Within r²SCAN+rVV10, ordered RbGdTe1.5S0.5 [P3m1] is found to have a shortest Gd–S bond length of 2.86 Å, a shortest Gd–Te bond length of 3.09 Å, a shortest Rb–S bond length of 3.41 Å and a shortest Rb–Te bond length of 3.58 Å. Within r²SCAN+rVV10, C9H9F3N2O3S [P21] is found to have a shortest H–O bond length of 0.98 Å, a shortest H–N bond length of 1.04 Å, a shortest C–H bond length of 1.08 Å, a shortest C–O bond length of 1.22 Å, a shortest C–F bond length of 1.33 Å and a shortest C–N bond length of 1.37 Å. CsCeTe4 [P4/nbm] was studied in r²SCAN+rVV10, where its shortest Te–Te bond length equals 2.80 Å, its shortest Ce–Te bond length equals 3.29 Å and its shortest Cs–Te bond length equals 3.92 Å. BaNpNbO6 [P-31c] was studied in DFT-r2SCAN, where its shortest Nb–O bond length equals 2.00 Å, its shortest Np–O bond length equals 2.13 Å and its shortest Ba–O bond length equals 2.73 Å. RbNp2F11 [Ibam] was studied in r²SCAN+U, where its shortest Np–F bond length equals 2.04 Å and its shortest Rb–F bond length equals 2.86 Å. Within DFT-r2SCAN, Sc4Pt3Ag [R-3m] is found to have a shortest Sc–Pt bond length of 2.81 Å and a shortest Sc–Ag bond length of 2.89 Å. Within DFT-r2SCAN, Ca4RhPd3 [P4/mmm] is found to have a shortest Ca–Pd bond length of 3.00 Å and a shortest Ca–Rh bond length of 3.00 Å. Sr2CaPd2 [Immm] was studied in DFT-r2SCAN, where its shortest Pd–Pd bond length equals 2.78 Å, its shortest Ca–Pd bond length equals 2.95 Å and its shortest Sr–Pd bond length equals 3.20 Å. Within DFT-r2SCAN, SrAgGa3 [I-4m2] is found to have a shortest Ga–Ga bond length of 2.54 Å, a shortest Ag–Ga bond length of 2.64 Å and a shortest Sr–Ga bond length of 3.36 Å. Tl3OsBr7 [P1] was studied in r²SCAN+rVV10, where its shortest Os–Br bond length equals 2.43 Å and its shortest Tl–Br bond length equals 3.17 Å. ordered Hf0.75Ti0.25Ru [Pmmm] was studied in DFT-r2SCAN, where its shortest Ti–Ru bond length equals 2.71 Å and its shortest Hf–Ru bond length equals 2.73 Å. Within DFT-r2SCAN, Mg2MnPd5 [Pbam] is found to have a shortest Mn–Pd bond length of 2.61 Å and a shortest Mg–Pd bond length of 2.68 Å. Within DFT-r2SCAN, Mg9InAl2 [P4/mmm] is found to have a shortest Mg–Al bond length of 3.07 Å, a shortest Mg–Mg bond length of 3.07 Å and a shortest Mg–In bond length of 3.10 Å. Within DFT-r2SCAN, Ra2NpPuO6 [Fm-3m] is found to have a shortest Pu–O bond length of 2.22 Å, a shortest Np–O bond length of 2.23 Å and a shortest Ra–O bond length of 3.15 Å. Within r²SCAN+rVV10, Sr2Ca3As4 [P21/c] is found to have a shortest As–As bond length of 2.53 Å, a shortest Ca–As bond length of 2.88 Å and a shortest Sr–As bond length of 3.07 Å. Within DFT-r2SCAN, lead barysilite (Pb3Si2O7) is found to have a shortest Si–O bond length of 1.61 Å and a shortest Pb–O bond length of 2.20 Å. Within DFT-r2SCAN, Y2NiAg [P21/m] is found to have a shortest Ni–Ag bond length of 2.79 Å and a shortest Y–Ni bond length of 2.91 Å. Within DFT-r2SCAN, Ba5SrAg6 [Cmmm] is found to have a shortest Sr–Ag bond length of 3.44 Å and a shortest Ba–Ag bond length of 3.45 Å. Mg2MnSbO6 [P21/m] was studied in r²SCAN+U, where its shortest Mn–O bond length equals 1.92 Å, its shortest Sb–O bond length equals 1.94 Å and its shortest Mg–O bond length equals 2.00 Å. Within DFT-r2SCAN, Mg5InSn6 [Immm] is found to have a shortest Mg–Sn bond length of 3.11 Å and a shortest Mg–In bond length of 3.23 Å. antimony monophosphide (SbP) [C2/m] was studied in r²SCAN+rVV10, where its shortest P–P bond length equals 2.21 Å and its shortest Sb–P bond length equals 2.57 Å. ordered Mg0.5Hg0.5Te [C2/c] was studied in r²SCAN+rVV10, where its shortest Hg–Te bond length equals 2.68 Å and its shortest Mg–Te bond length equals 2.80 Å. CdCoPu2O8 [Cmmm] was studied in r²SCAN+U, where its shortest Pu–O bond length equals 1.90 Å, its shortest Co–O bond length equals 2.03 Å and its shortest Cd–O bond length equals 2.13 Å. Cd(NO3)(OH)·H2O [Pbca] was studied in r²SCAN+rVV10, where its shortest H–O bond length equals 0.97 Å, its shortest N–O bond length equals 1.23 Å and its shortest Cd–O bond length equals 2.16 Å. Within DFT-r2SCAN, BaAu2Zn5 [Immm] is found to have a shortest Au–Zn bond length of 2.52 Å, a shortest Zn–Zn bond length of 2.60 Å and a shortest Ba–Au bond length of 3.39 Å. Ba5Ag2Ga [I4/mcm] was studied in DFT-r2SCAN, where its shortest Ag–Ag bond length equals 2.83 Å, its shortest Ba–Ag bond length equals 3.55 Å and its shortest Ba–Ga bond length equals 3.70 Å. Within r²SCAN+rVV10, C16H15NO8 [P-1] is found to have a shortest H–O bond length of 0.98 Å, a shortest H–N bond length of 1.02 Å, a shortest C–H bond length of 1.08 Å, a shortest C–O bond length of 1.22 Å and a shortest C–C bond length of 1.39 Å. CuAs10 [P-1] was studied in r²SCAN+rVV10, where its shortest Cu–As bond length equals 2.36 Å and its shortest As–As bond length equals 2.40 Å. Within DFT-r2SCAN, Ag2ZnBi [P4/mmm] is found to have a shortest Ag–Zn bond length of 2.73 Å and a shortest Ag–Bi bond length of 3.26 Å. NdAl3Br12 [P3121] was studied in r²SCAN+rVV10, where its shortest Al–Br bond length equals 2.25 Å and its shortest Nd–Br bond length equals 2.95 Å. La4Co2Ni [I-42d] was studied in DFT-r2SCAN, where its shortest La–Co bond length equals 2.64 Å and its shortest La–Ni bond length equals 2.82 Å. Within DFT-r2SCAN, baddeleyite-type niobium(V) oxynitride [P21/c] is found to have a shortest Nb–O bond length of 1.99 Å and a shortest Nb–N bond length of 2.04 Å.